DFT results

- P-AuBr: HSE electronic contribution to the dielectric constant 5.36, real part of the refractive index 2.32, linear birefringence 0.295, sub-bandgap reflectance 0.157, clamped-ion polarisability 7.70 Å³ per formula unit